HSE06 ΔSCF on r²SCAN+rVV10 geometries gives a C atom (bonded to H, 2 C and Zr; one of 5 alike) of intact adsorbed ZrCp(NMe2)3 on (2×1)-reconstructed Si(100) surface with each dimer atom capped by one F (surface concentration Γ = 0.85 nm⁻²) (remark: its lab check passed, but had no case like this; at best metastable, as a reacted form is lower) a BE(C 1s) relative to E_vac of the surface prior to adsorption (single-line experimental calibration) of 290.81 eV.
ωB97X-D3(BJ) predicts that the insertion B(CH3)3(g) + GeH2(g) → CH3B(CH3)GeH2CH3(g) has a Hirshfeld charge at the B center of the product of 0.12 e and a Hirshfeld charge at the Ge center of the product of 0.21 e.